Computed values

the product complex of the gas-phase ligand exchange GaF3 + TiCl4 → GaClF2 + TiCl3F, singlet
functional: PBE0-D3(BJ)//ωB97X-D3(BJ)
remark: not checked against measurements
enthalpy at 298 K relative to the separated reactants: -158.1 kJ/mol

NiSc [Pm-3m]
functional: RPBE + Boltzmann transport
remark: the same calculation in r2SCAN missed its lab check
phonon-limited resistivity at 295 K: 8.42 μΩ cm
phonon-limited resistivity at 373 K: 10.8 μΩ cm
phonon-limited resistivity at 673 K: 19.7 μΩ cm

gas-phase ion-pair formation e⁻ + YCp → Y⁺ + Cp⁻ + e⁻
functional: CCSD(T)//ωB97X-D3(BJ)
remark: not checked against measurements; a ground state's spin is unsure
thermochemical threshold energy at 0 K: 8.56 eV

removal of one iodine atom from an isolated IrO2I molecule to leave IrO2
functional: PBE0-D3(BJ)//ωB97X-D3(BJ)
remark: not checked against measurements
bond dissociation energy at 0 K: 2.63 eV

4H-SiC (P63mc) with P on 2.08% of the C sites (1.0×10²¹ cm⁻³), periodic array of neutral dopants, site beside 4 Si (hexagonal), at the undoped r2SCAN lattice, site symmetry 3m, no spin-orbit coupling
functional: HSE06 on r²SCAN geometries
remark: this method missed its lab check; another form is close in energy, and other methods may prefer it
Fermi level above the valence band edge: 3.336 eV
optical effective mass of the electrons: 0.429 m_e
unscreened plasma energy: 1.80 eV

clean (100)-oriented TiN surface, reaction C6H6 → C6H5* + H* (by C-H scission, on the surface's metal atoms), surface cell area 1.16 nm²
functional: r²SCAN+rVV10
remark: its electronic state is in doubt
Bader charge of the reacting Ti atom at the transition state: 1.89 e
Bader charge of the reacting C atom at the transition state: -0.31 e
Bader charge of the reacting H atom at the transition state: -0.25 e

zinc-blende InP [F-43m], O on P's site next to P on In's site, in its lowest form at each charge
functional: HSE06 hybrid DFT
relaxation volume (charge +1, Fermi level at the valence band top): -26.4 Å³
relaxation volume (charge +1, Fermi level at the conduction band bottom): -12.2 Å³
slope of the formation energy with tensile biaxial strain in the (001) plane (charge +1, Fermi level at the valence band top): 106 meV/%
slope of the formation energy with tensile strain under uniaxial stress along [110] (charge +1, Fermi level at the valence band top, minimum over orientations): -17 meV/%
slope of the formation energy with tensile strain under uniaxial stress along [110] (charge +1, Fermi level at the valence band top, maximum over orientations): 122 meV/%

R-type BN bilayer whose stacking order changes from Ab Bc to Ab Ca as one layer slides over the other, vertical pressure Pz = 4 GPa, site labels in bottom-up order, uppercase anions
functional: rev-vdW-DF2
remark: not checked against measurements; sensitive to the choice of valence shells
sliding barrier: 8.98 meV per unit cell
sliding barrier per area: 1.648 meV/Å²
peak interlayer shear stress: 565 MPa

otherwise clean Si(001)-2x1 strained in plane by +1.5%, reaction Cl* + H* → HCl(g) (recombinative desorption) at the two atoms of one dimer (Si-Cl and Si-H), 2.44 nm² supercell
functional: r²SCAN+rVV10
remark: this method missed its lab check on barriers; a lower path may exist; no saddle was found
activation barrier: 2.95 eV
overall barrier (largest rise from any state to a later one, desorption included): 2.95 eV

an O vacancy in amorphous In-Ga-Zn oxide (In:Ga:Zn = 2:1:3), 162-atom sample no. 1, Fermi level at the conduction band minimum, against ½O2
functional: HSE06 hybrid DFT
remark: a learned potential made the glass; not checked against measurements; corrected for the glass's own relaxation
lowest formation energy plus long-range migration barrier (charge +2): 2.70 eV

aqueous-phase ligand exchange equilibrium [Ga(NH3)2(H2O)4]³⁺ + NH3 ⇄ [Ga(NH3)3(H2O)3]³⁺ + H2O
functional: PBE0-D3(BJ)/SMD//B3LYP-D4 with no outer waters
remark: the same calculation in ωB97M-V/SMD missed its lab check; the method's mean absolute error on like measurements is 8.8 log units
log10 of the binding constant at 25 °C: 6.9

OH/NH-covered β-Si3N4(0001), with 6.0 OH nm⁻² and 6.0 NH nm⁻², bis(acetylacetonato)dicarbonylruthenium adsorbed, surface cell area 1.50 nm²
functional: r²SCAN+rVV10
remark: not checked against measurements; the slab has a lower form
molecular adsorption energy (negative if bound): -0.91 eV